Computed values

K3NiO2(100) surface (P4_2/mnm, No. 136), 9.0 Å thin film | HSE06 | magnetic moment: 0.17 μ_B/atom
Fe5Ir(101) surface (P4/mmm, No. 123), 10.7 Å thin film | PBEsol | magnetic moment: 2.12 μ_B/atom
VPd2NiGe2(001) surface (P2_1/m, No. 11), 21.6 Å thin film | PBEsol | magnetic moment: 0.12 μ_B/atom
CoNi(001) surface (C2/m, No. 12), 15.1 Å thin film | PBEsol | magnetic moment: 1.17 μ_B/atom